1. AlCl3 adsorbed on a bare CoSi2(111) slab with a Si-Co-Si surface trilayer, coverage 0.91 per nm², intact: r2SCAN+rVV10 (remark: not checked against measurements; counts from the monomer, though the vapour can be largely dimers) adsorption energy (negative if bound) -1.81 eV
2. gas-phase reaction AsMe2(tBu) → AsMe2 + tBu: PBE0-D3(BJ) BDE at 298 K 226.4 kJ mol⁻¹, molar reaction entropy Δ_rS_m at 298 K and 1 bar 202 J/(mol K)
3. Mo(CH2CHCH2)* → Mo* + CH2CHCH2* on the Mo(321) surface: rev-vdW-DF2 (remark: the barrier may be too low, as DFT didn't follow the whole path) TS Mo···C distance (bond cleavage) 2.86 Å, ν_imag of the transition state (magnitude, slab frozen) 40 1/cm, net adsorbate charge at the transition state from Bader analysis -0.82 e, ΔE_ZPE‡ for the forward reaction -0.02 eV
4. Ga-doped wurtzite Al0.67Sc0.33N with Ga on 16.7% of cation sites, (0001) film at +2% biaxial strain, one quasi-random Al24Sc16Ga8N48 cell: DFT (PBEsol) (remark: the same calculation in r2SCAN+rVV10 missed its lab check) thickness coupling coefficient kt² 32.7 %
5. a-InGaO (In:Ga = 1:1), O atom (bonded to 1 In and 2 Ga at 1.86 to 2.20 Å), defect-free, quenched sample 4: r2SCAN with semicore states (remark: such values missed their lab check; a learned potential made the glass) ¹⁷O C_Q 5.79 MHz
6. the gas-phase reaction YH3 + H2O → YH2(OH) + H2: r2SCAN-D4//PBE0-D3(BJ) (remark: not checked against measurements; the reactants first form a complex; the barrier from the reactants' complex may be much higher) apparent enthalpy barrier of the single step at 298 K, relative to infinitely separated reactants -124.9 kJ mol⁻¹
7. gas-phase reaction MnCp(CO)2(PMe3) → MnCp(CO)(PMe3) + CO: ωB97M-V//PBE0-D3(BJ) (remark: this method missed its lab check; unsure, as CCSD(T) disagrees) BDE at 298 K 176.7 kJ mol⁻¹, G(products) − G(reactants) at 298 K and 1 bar 119 kJ mol⁻¹, G(products) − G(reactants) at 500 K and 1 bar 81 kJ mol⁻¹, G(products) − G(reactants) at 700 K and 1 bar 42 kJ mol⁻¹
8. reconstructed hydroxylated (0001) surface of hexagonal La2O3 with 5.0 of its OH groups per nm² replaced by chlorine, 1.20 nm² cell: r2SCAN+rVV10 (remark: a rebuilt layer, which a real surface needn't reach) mean net atomic charge (Bader) of added Cl with 3 La neighbors -0.76 e, mean Cl-La bond length for added chlorine bonded to 3 La 2.995 Å
9. anatase TiO2 with 3 Sc for Ti and 1 interstitial Sc in 16 formula units, lowest arrangement found, stress-free: DFT (PBEsol) (remark: the same calculation in r2SCAN+rVV10 missed its lab check; the rutile cell can't hold a distortion that may lower it; these methods wrongly put other TiO2 phases below rutile) total energy referenced to the rutile polymorph -27.0 meV per formula unit
10. bare wurtzite ZnO(10-10), ordered monolayer of the thiol C12H26S (R-SH → RS* + H*, R = dodecyl, H* on a surface anion), 3.98 molecules per nm², 2 per cell: rev-vdW-DF2 (remark: this kind of calculation missed its lab check) ML thickness (top atom of uncoated substrate to top atom of film, leaving out H) 12.7 Å
11. rock-salt MgO, (111) film at +2% biaxial strain, space group R-3m: DD-PBE0 on r2SCAN+rVV10 geometries (remark: not checked against measurements) calculated band gap Eg 7.57 eV
12. reaction RuO(dmbd)* → Ru(dmbd)* + O* on Ru(0001), dmbd: 2,3-dimethylbutadiene: rev-vdW-DF2 TS Ru···O distance (bond cleavage) 2.54 Å, ν_imag of the transition state (magnitude, slab frozen) 25 1/cm, net adsorbate charge at the transition state from Bader analysis -0.61 e, ΔE_ZPE‡ for the forward reaction 0.00 eV
13. a free-standing (201) film of 8 cation layers cut from antipolar orthorhombic (Pbca) ZrO2, indexed on a 10.1 × 5.3 × 5.1 Å cell, with 3 H2O taken up on each face per 75 Å² cell: r2SCAN+rVV10 (remark: this method missed its lab check) surface energy σ (mean of both faces, relative to the crystal and free H2O at 0 K) 0.65 J/m2, binding energy per adsorbed H2O relative to the pristine film (negative for favorable binding) -1.752 eV
14. dimerized (100) face of Si0.5Ge0.5, each dimer carrying OH on its silicon atom and H on its germanium atom, with the OH groups zigzagging from side to side along the row, C atom (in C5H8O2; bonded to O and 2 C) of reacted acetylacetone (enol) (inserted into a surface Ge-Si bond), coverage 0.82 per nm²: PBEsol ΔSCF on r2SCAN+rVV10 geometries (remark: not checked against measurements; one random arrangement of the alloy; other products may be lower; less sure, as electrons probably drifted into a level that the hole pulls down) shift in carbon 1s binding energy from that of carbon bonded to O and 2 C in gaseous acetylacetone at heavy-atom distances of 1.31, 1.38 and 1.49 Å -2.20 eV
15. a-InGaO (In:Ga = 1:2), Ga atom (neighbours O at 1.85, 1.87 and 1.89 Å; nearest metal In at 2.91 Å; 1.8 Å from the defect) with the most spin in its sphere at an O vacancy (charge +1; the missing O was bonded to 1 In and 2 Ga; nearest metals Ga at 1.8 Å, Ga at 2.0 Å, In at 2.3 Å, In at 3.3 Å and Ga at 3.5 Å): HSE06 on r2SCAN geometries (remark: a learned potential made the glass; it may ionize in a larger cell; this form is never the stable one in HSE06) s-like net spin within the atom's PAW radius 0.131 electrons, p-orbital spin population in the atom's PAW sphere 0.098 electrons, d spin density integrated over the atom's PAW sphere 0.003 electrons
16. TS for gas-phase protolytic ligand exchange between TiCl4 and (CH3)3CNH2 forming Ti((CH3)3CNH)Cl3 with release of HCl, singlet path: ωB97X-D3(BJ) bond-forming H···Cl distance 1.45 Å, Mayer bond order of the forming H-Cl bond 0.67
17. amorphous Al2O3 with 7.2 OH/nm², MoCl5 adsorbed on a full inhibitor layer of butylphosphonic acid (bound by BuPO3H2 + OH* → PC4H10O3* + H2O; 5.4 per nm²), 1.11 nm² cell: rev-vdW-DF2//r2SCAN+rVV10 (remark: not checked against measurements; one patch of a glass that a learned potential made; the reference layer relaxed to a lower form; the slab has a lower form) molecular adsorption energy, E(surface + molecule) − E(surface) − E(molecule) -0.47 eV
18. two-atom system of uncharged P and Pt in free space, lowest electronic state found: scalar-relativistic r2SCAN gap from the lowest to the next electron configuration found with the atoms 1.2 Å apart 0.38 eV, gap from the lowest to the next electron configuration found with the atoms 1.3 Å apart 0.89 eV, gap from the lowest to the next electron configuration found with the atoms 2 Å apart 0.85 eV
19. gaseous SnI3⁺, cation of: tin triiodide: ωB97M-V//ωB97X-D3(BJ) GS spin multiplicity 1
20. CaF2-type NiSi2, Ni-site Hf (Hf_Ni): RPBE (remark: not checked against measurements) trace of the relaxation volume tensor 22.8 Å³, slope of the defect formation energy versus biaxial strain in the (001) plane (tensile positive) -114 meV/%, ∂E_form/∂ε for [100] uniaxial loading with free lateral relaxation, tensile strain positive -33 meV/%
21. conversion of surface-bound WCl6 and AlH2 into surface-bound WCl5 and AlH2Cl on W(110): r2SCAN+rVV10//rev-vdW-DF2 (remark: the same calculation in rev-vdW-DF2 missed its lab check; only an estimate, as no saddle converged) ΔE‡ from the separately adsorbed reactants 0.30 eV
22. β-Si3N4, interstitial Fe atom (Fe_i), charge +2, spin 2, about Ci symmetry, nucleus: Si with 4 N at 1.70 to 1.77 Å, 2.83 Å from the atom with the most spin, mean of 2 alike, the higher in isotropic coupling's size of 2 such: PBEsol on HSE06 geometries net unpaired spin inside the atomic Voronoi polyhedron -0.001 electrons
23. (101) face of α-cristobalite (SiO2) bearing 4.9 single silanol groups per square nanometre, ordered monolayer of the aminosilane C12H29NSi (O-H* + R-SiMe2(NMe2) → O-SiMe2R* + HNMe2, R = octyl), 2.45 molecules per nm², 2 per cell: r2SCAN+rVV10 on rev-vdW-DF2 geometries (remark: this kind of calculation missed its lab check; such changes were mostly too negative) change in work function after coating, taken as the vacuum-level step with band bending neglected -0.75 eV
24. interstitial H near the interface of amorphous Al2O3 on amorphous InGa3Zn2O8, 1.4 Å into the amorphous InGa3Zn2O8 from interface 2, bonded to 1 O at charge +1, bonded to 2 Ga at charge -1: HSE06 hybrid DFT (remark: one site in one model; one charge is only metastable; this method missed its lab check; includes rebonding) 1D configuration coordinate offset ΔQ, charge states +1/0 8.8 amu^½ Å